DFT results

crystal  space group  case  functional  remark  distance from the Re atom to its nearest neighbour, O (charge -1) [Å]  displacement of the Re atom from the lattice site (charge -1) [Å]  distance from the Re atom to its nearest neighbour, O (charge -3) [Å]  displacement of the Re atom from the lattice site (charge -3) [Å]
Pb$_{2}$ZrTiO$_{6}$  R3m, #160  Re dopant on a Pb site, site 3a, first coordination shell 9 × O, average site–O distance 2.77 Å  DD-RSH-CAM  this charge state isn't settled  2.02  1.45  2.11  1.58